Simulation summary

When triclinic C$_{28}$H$_{32}$NiP$_2$S$_2$ (#2) is calculated with r²SCAN+rVV10, the mean net atomic charge of Ni from Bader analysis is 0.39 e, the mean net atomic charge of C from Bader analysis is -0.19 e, the mean net atomic charge of P from Bader analysis is 1.86 e, the mean net atomic charge of H from Bader analysis is 0.05 e and the mean net atomic charge of S from Bader analysis is -0.30 e.